[r2SCAN+rVV10] monoclinic Ba4SbI3 (#13): nearest neighbours (Ba–Sb) = 3.36 Å, nearest neighbours (Ba–I) = 3.48 Å
[r2SCAN+rVV10] monoclinic C8H6Br2O4 (#14): electron mass (along b) = 2.2 m_e, electron mass (along c) = 5.3 m_e
[r2SCAN+U] V2O3 (C2/c): bulk over shear modulus = 2.22, longitudinal sound speed = 8.40 km/s, transverse sound speed = 4.46 km/s, mean sound speed = 4.98 km/s, Debye temperature = 685 K, minimum lattice thermal conductivity = 2.1 W/(m K) [observed: V2O3 (phase not stated): Debye temperature = 610 K (150 to 273 K, calorimetric); V2O3 (α-Al2O3 type (trigonal), R-3c): longitudinal speed of sound = 7.517 km/s (single crystal, 273 K, Hill average, ultrasonic pulse), transverse speed of sound = 4.058 km/s (single crystal, 273 K, Hill average, ultrasonic pulse)]
[r2SCAN] CrCo2Ni (P4/mmm): mean Bader basin volume (Cr) = 9.8 Å³, mean Bader basin volume (Co) = 11.4 Å³, mean Bader basin volume (Ni) = 11.8 Å³